First-principles data

At the HSE06 level, LaInI4 (space group C2/m) shows a theoretical VBM–CBM gap of 2.05 eV.